Calculations on the etch step (*O)2Si(CH3)2 + HF(g) + HF(g) → (*O)2SiF(CH3) + CH4(g) + HF(g) (HF replacing CH3, with a second HF as the proton's relay) on amorphous SiO2 with a surface Si-CH3 density of 4.1 nm⁻² (central Si with r(Si–O) = 1.64, 1.65 Å and r(Si–C) = 1.84, 1.85 Å before reaction, scissile bond 1.85 Å, A_cell = 1.45 nm²) with HSE06-D3(BJ)//r2SCAN+rVV10 with a CCSD(T) cluster correction (remark: r2SCAN+rVV10 missed its lab check on barriers; may include the release of crowding strain; one patch of a glass that a learned potential made; one site of one small amorphous model) yield an activation energy from the adsorbed state of 2.38 eV, a barrier height relative to the separated reactants of 1.63 eV and a reverse barrier height measured from the adsorbed product state of 3.74 eV.